DFT results

- Mo(110)/a-Al2O3/Mo(110) (+6.2 O/nm²), Al atom (bonded to 4 O at 1.76 to 2.04 Å and 1 N at 1.85 Å; bonded to the added N; 2.6 Å into the amorphous Al2O3 from the electrode's outer plane) at N on O's site (1.0 Å outside the electrode's outer plane) in a stack: r2SCAN ΔSCF (remark: atoms' shifts narrowly missed their lab check; one small model of the interface; the stack has a lower, rebuilt form; includes a wider rearrangement of the stack; atoms move off their sites; the oxide's binding energies are probably too high) Al 2p XPS peak position in binding energy (E_F = 0, calibrated to one measured peak) 74.21 eV
- m-phase ZrO2(010) film between TiN(001) contacts, added Al atom (bonded to 5 O at 1.78 to 1.97 Å; 2.4 Å into the monoclinic ZrO2(010) from the electrode's outer plane) at Al on N's site (2.4 Å into the monoclinic ZrO2(010) from the electrode's outer plane) in a stack: PBEsol ΔSCF on r2SCAN geometries (remark: atoms' shifts narrowly missed their lab check; one small model of the interface; the stack has a lower, rebuilt form; includes a wider rearrangement of the stack; atoms move off their sites; the stack's own moments are left out; the oxide's binding energies are probably too high) Al 2p XPS peak position in binding energy (E_F = 0, calibrated to one measured peak) 75.13 eV
- monoclinic HfO2(001) between TaN(001) electrodes, added Al atom (bonded to 1 O at 1.81 Å and 3 N at 1.84 to 1.93 Å; 0.3 Å outside the electrode's outer plane) at Al on Ta's site (0.3 Å outside the electrode's outer plane) in a stack: r2SCAN ΔSCF (remark: atoms' shifts narrowly missed their lab check; one small model of the interface; the stack has a lower, rebuilt form; includes a wider rearrangement of the stack; the oxide's binding energies are probably too high) Al 2p XPS peak position in binding energy (E_F = 0, calibrated to one measured peak) 74.19 eV